Calculated properties

We ran r2SCAN+rVV10 shifted to the HSE06 gap on Tl3Ce2BiS6 (C2/m) and found that its refractive index at 589 nm for light polarized along b is 2.64, its index of refraction at 39° to the a-axis for a wavelength of 589 nm is 2.64 and its refractive index (589 nm, 21° from c) is 2.66.
When LiSH (lithium hydrosulfide) (Pmc21) is calculated with r2SCAN shifted to the HSE06 gap, the refractive index along the a axis at 589 nm is 1.77, the refractive index at 589 nm for light polarized along b is 1.80 and the refractive index for 589 nm light polarised parallel to the c-axis is 1.80.